DFT results

We ran r²SCAN+rVV10 on CuPd(110) on CuAlO2(01−12) (delafossite structure) (remark: this method failed a lab check: a work of adhesion's change between two substrates) and found that its work of separation (WoS) is 1.36 J/m2, its adhesion energy W_ad (capped at twice the metal's surface energy) is 1.36 J/m2 and its contact angle θ is 108 deg.
We ran r²SCAN+rVV10 on Fm-3m NiO(100) on C2/c V2Se9(110) and found that its work of interfacial separation is 0.67 J/m2, its smallest cross-interface atomic separation is 2.33 Å and its interface dipole is -0.64 eV.
When the CdSb-type ZnAs(100)/c-BN(110) interface is calculated with r²SCAN+rVV10, the work of interfacial separation is 0.46 J/m2, the smallest cross-interface atomic separation is 2.19 Å and the interface dipole is -0.43 eV.
When the hexagonal YCu5(0001)/cubic Ni3Ge(111) interface is calculated with r²SCAN+rVV10, the work of interfacial separation is 3.57 J/m2, the smallest cross-interface atomic separation is 2.48 Å and the contact potential difference Φ(film) − Φ(substrate) is -0.93 eV.